{"formula": "rutile (TiO2)", "case": "manganese interstitial (Mn_i)", "xc": "r2SCAN", "QTAIM charge of the Mn atom with the defect in the +7 charge state [e]": 2.12, "QTAIM charge of the Mn atom with the defect in the +6 charge state [e]": 2.08, "QTAIM charge of the Mn atom with the defect in the +4 charge state [e]": 1.95, "QTAIM charge of the Mn atom with the defect in the +2 charge state [e]": 1.63, "QTAIM charge of the Mn atom with the defect in the +1 charge state [e]": 1.29}
{"formula": "MnCl2(10-14)", "case": "top Mn atom (originally bonded to 5 Cl) carrying 1 hfac (the surface has 1 Cl fewer), 1.58 nm² cell", "xc": "r²SCAN+rVV10", "Bader charge on Mn [e]": 1.49, "total ligand charge from Bader analysis [e]": -0.84, "Δz of the Mn atom (positive outward) [Å]": 0.38, "shortest manganese–surface bond length [Å]": 2.47, "residual coordination number of the Mn atom to the surface": 4}
{"formula": "2H-MoS2", "case": "manganese interstitial (Mn_i)", "xc": "r²SCAN+rVV10", "remark": "this charge state isn't settled", "QTAIM charge of the Mn atom with the defect in the 0 charge state [e]": 0.97}
{"formula": "2H-WSe2", "case": "manganese interstitial (Mn_i)", "xc": "r²SCAN+rVV10", "QTAIM charge of the Mn atom with the defect in the +2 charge state [e]": 1.21, "QTAIM charge of the Mn atom with the defect in the +1 charge state [e]": 1.05, "QTAIM charge of the Mn atom with the defect in the 0 charge state [e]": 0.75, "QTAIM charge of the Mn atom with the defect in the -1 charge state [e]": 0.69}